Computed values

At the r2SCAN+rVV10 level, BeO (11-20) [P63mc] on a Fe (100) [Im-3m] substrate (remark: this method missed its lab check) shows a normal component of the film's electronic dielectric tensor of 2.95.